Simulation summary

At the r²SCAN level, tetragonal Ti5Co4Ag in P4/mmm, No. 123 (uniaxial strain ∥ [110]: +1%) (remark: doubtful) shows a magnetization M of 0.46 μB/atom.
According to MS0, CuMnO2 in P-1 (+2% uniaxial strain along [100]) has a magnetization M of 0.00 μB/atom.
According to rMS-RPBEl, tetragonal Co3Ni in P4/mmm, No. 123 has a magnetization M of 1.49 μB/atom.
At the r²SCAN level, trigonal Na3Li3Zn2NiO6 in P31m, No. 157 shows a magnetization M of 0.13 μB/atom.
According to r²SCAN, LiLa2FeO6 in R-3 (-2% biaxial strain in the (11-20) plane) (remark: not the ground state) has a magnetization M of 0.30 μB/atom.
According to mBEEF, orthorhombic Ti2Cu3 in Cmcm, No. 63 (+4.5% [001]/[100] shear strain) has a magnetization M of 0.31 μB/atom.
At the HSE06 level, hexagonal VSe in P6_3/mmc, No. 194 (uniaxial strain ∥ [1-100]: +2.4%) (remark: not the ground state) shows a magnetization M of 1.50 μB/atom.
At the LDA level, Cu3Co4Ni5 in Pmm2 (at 20 GPa) shows a magnetization M of 0.74 μB/atom.
At the r²SCAN level, SrFeCr2O8 in P-3m1 shows a magnetization M of 0.33 μB/atom.
According to r²SCAN, orthorhombic Fe3Pd2Ni in Imma, No. 74 (-0.8% biaxial strain parallel to (001)) has a magnetization M of 1.75 μB/atom.
According to PBEsol+SOC, C14H22CuN4 in P-1 (at 0.5 GPa) has a magnetization M of 0.02 μB/atom.
At the MS-PBEl level, CrFeB4 in P6/mmm shows a magnetization M of 0.51 μB/atom.